First-principles data

Within r2SCAN+rVV10, a 4-layer stack of H-MoTe2 in AbA BcB CaC AbA stacking (stacking written from the bottom layer up, anion sites capitalized, field-effect doping with two symmetric gates, 300 K electronic temperature, no relaxation upon doping, top vacuum referenced to bottom vacuum, both extrapolated to the midpoint between the two surface atomic planes) (remark: this method missed its lab check) is found to have a potential jump when doped with 3×10¹³ h⁺/cm² of -17.6 mV, a potential jump when doped with 1×10¹³ h⁺/cm² of -65.0 mV, a potential jump when doped with 0.3×10¹³ h⁺/cm² of -122.4 mV, a built-in potential step without free carriers of -157.7 mV, an electrostatic potential step Δφ at a 2D electron density of 0.3×10¹³ cm⁻² of -128.6 mV and an electrostatic potential step Δφ at a 2D electron density of 1×10¹³ cm⁻² of -77.8 mV.
a 3-layer stack of InSe in AbbA BccB AbbA stacking (stacking written from the bottom layer up, anion sites capitalized, field-effect doping with two symmetric gates, 300 K electronic temperature, no relaxation upon doping, top vacuum referenced to bottom vacuum, both extrapolated to the midpoint between the two surface atomic planes) was studied in rev-vdW-DF2 (remark: the same calculation in r2SCAN+rVV10 missed its lab check), where its potential jump when doped with 3×10¹³ h⁺/cm² equals 0.0 mV, its potential jump when doped with 1×10¹³ h⁺/cm² equals 0.0 mV, its potential jump when doped with 0.3×10¹³ h⁺/cm² equals 0.0 mV, its built-in potential step without free carriers equals 0.0 mV, its electrostatic potential step Δφ at a 2D electron density of 0.3×10¹³ cm⁻² equals 0.0 mV and its electrostatic potential step Δφ at a 2D electron density of 1×10¹³ cm⁻² equals 0.0 mV.